Within ωB97X-D3(BJ), gaseous W(NtBu)(NMe2)⁺ (singlet, cation of: (tert-butylimido)(dimethylamido)tungsten) (remark: a ground state's spin is unsure) is found to have a shortest distance from the central tungsten atom to a ligand nitrogen atom of 1.683 Å, a longest W(center)–N(ligand) distance of 1.842 Å and a θ_N-W-N of 104 deg. Within ωB97X-D3(BJ), gaseous W(NtBu)2(NMe2)⁻ (singlet, anion of: bis(tert-butylimido)(dimethylamido)tungsten) is found to have a shortest distance from the central tungsten atom to a ligand nitrogen atom of 1.779 Å, a longest W(center)–N(ligand) distance of 1.990 Å, a θ_min(N–W–N) of 119 deg and a max. bond angle N-W-N of 121 deg. gaseous W(NtBu)(NMe2)2⁺ (doublet, cation of: (tert-butylimido)bis(dimethylamido)tungsten) was studied in ωB97X-D3(BJ), where its shortest distance from the central tungsten atom to a ligand nitrogen atom equals 1.702 Å, its longest W(center)–N(ligand) distance equals 1.919 Å, its θ_min(N–W–N) equals 112 deg and its max. bond angle N-W-N equals 136 deg. Within PBE0-D3(BJ), gaseous [W(NMe2)5]2 (remark: a ground state's spin is unsure) is found to have a shortest W-N bond in the coordination sphere of the central atom of 1.952 Å, a largest W-N separation between central W and a ligand N of 2.015 Å, an intrinsic atomic orbital partial charge on the central tungsten of 1.49 e, a Bader partial charge on the W centre of 2.45 e and a M···M distance (M = central atom) of 6.181 Å.